According to r2SCAN+U, strontium lead manganese oxide (Sr3Pb2Mn5O15) in R-3, no. 148 has a largest site-resolved magnetic moment of 2.65 μ_B and a μ_0M_s of 0.00 T.
At the r2SCAN+rVV10 level, NaMnCl3 in R-3 shows a largest site-resolved magnetic moment of 4.44 μ_B, a μ_0M_s of 0.00 T and a min(E_non-FM) − E_FM of -1 meV per magnetic atom.
At the r²SCAN level, TlPb2CmTe4 in I4/mmm, no. 139 shows a largest site-resolved magnetic moment of 6.86 μ_B, a μ_0M_s of 0.00 T and a min(E_non-FM) − E_FM of -4 meV per magnetic atom.
At the r²SCAN level, L21 Rh2MnSb shows a largest site-resolved magnetic moment of 4.08 μ_B, a μ_0M_s of 1.04 T, an absolute value of the spin polarization at E_F of 26 % and a min(E_non-FM) − E_FM of 13 meV per magnetic atom.
According to r²SCAN, Ba3NiTa2O9 in P-3m1 has a largest site-resolved magnetic moment of 1.69 μ_B, a μ_0M_s of 0.00 T and a min(E_non-FM) − E_FM of -1 meV per magnetic atom.
At the r2SCAN+U level, strontium cobalt manganese oxide (Sr2CoMnO6) in I4/mmm, no. 139 shows a largest site-resolved magnetic moment of 2.75 μ_B, a μ_0M_s of 0.71 T, an absolute value of the spin polarization at E_F of 36 % and a min(E_non-FM) − E_FM of 30 meV per magnetic atom.
According to r²SCAN, lithium manganese silver phosphide (Li2MnAgP2) in I-42d, no. 122 has a largest site-resolved magnetic moment of 3.80 μ_B, a μ_0M_s of 0.47 T, an absolute value of the spin polarization at E_F of 100 % and a min(E_non-FM) − E_FM of 83 meV per magnetic atom.
At the r2SCAN+rVV10 level, indium chromium telluride (In3CrTe5) in P3m1, no. 156 (remark: the magnetic order is undecided) shows a largest site-resolved magnetic moment of 3.31 μ_B, a μ_0M_s of 0.12 T and a min(E_non-FM) − E_FM of 0.0 meV per magnetic atom.